Computed values

* Fe<sub>6</sub>CoPt<sub>2</sub>Ni [P4mm, no. 99]: hybrid DFT (HSE06) N(E) within ~0.4 eV of E<sub>F</sub> 0.359 states/eV per atom, spin polarisation in the vicinity of the Fermi level -42.73 %, maximum local spin moment 3.474 Bohr magnetons
* Mg5VO6 [C2/m], N substituting for O (site 2 of 2), 1 in 18: r2SCAN+D3(BJ) (remark: doubtful) calculated widest gap in the density of states around E<sub>F</sub> 1.678 eV
* La3Au2Ag3 [P31m]: r2SCAN+SOC N(E) within ~0.4 eV of E<sub>F</sub> 0.714 states/eV per atom
* Ti2MoGa2 [P4/mbm]: vdW-DF-cx (remark: doubtful: it includes the strain energy of another functional's geometry) enthalpy of formation -0.35 eV per atom
* Sc<sub>2</sub>O(11-20) slab [P-3m1, no. 164], 6.4 Å thick: DFT (r2SCAN) mean distance to the closest neighbouring atom 2.114 Å, film thickness (nucleus to nucleus) 4.799 Å, shortest interatomic distance d<sub>min</sub> 2.036 Å
* Fe<sub>9</sub>O<sub>10</sub> [P-1, no. 2], neutral Fe self-interstitial, 38-atom supercell, Fe-rich conditions: hybrid DFT (HSE06) (remark: not the ground state; doubtful: it includes the strain energy of another functional's geometry) formation enthalpy 0.11 eV
* BaN3Cl [P21/m], (010) surface, 8.9 Å film: HISS ionization energy 6.89 eV
* Zn4Te3Se [I4mm]: r2SCAN+rVV10 volume 26.4 A^3/atom
* In2SnS [I-42d]: HISS calculated widest gap in the density of states around E<sub>F</sub> 0.442 eV, calculated occupied-unoccupied gap 0.442 eV
* VW8 [I4/mmm], (110) surface, 19.9 Å film: DFT-PBEsol E<sub>vac</sub> − E<sub>F</sub> 4.87 eV
* Li<sub>4</sub>SrBi<sub>2</sub> [R-3m, no. 166], neutral Bi vacancy, supercell of 49 atoms: DFT (LDA) (remark: doubtful) total magnetization of the cell 0.002 Bohr magnetons, maximum local spin moment 0.000 Bohr magnetons
* YScNb<sub>2</sub>O<sub>8</sub> [I-4, no. 82]: DFT (r2SCAN) crystallographic density D<sub>x</sub> 5.312 g cm⁻³, mean distance to the closest neighbouring atom 1.942 Å, cell parameter a 5.106 Å, c 10.74 Å, mean bond length at the Y site for 8-fold coordination 2.329 Å, mean bond length at the Sc site for 8-fold coordination 2.258 Å